Computed values

compound & functional & W_sep [J/m²] & shortest distance across the interface [Å] & junction contact potential [eV] \\
\hline
Fm-3m TaC(100) on P63/mmc Ti3Al(10-10) & r²SCAN+rVV10 & 3.40 & 2.06 & 0.10 \\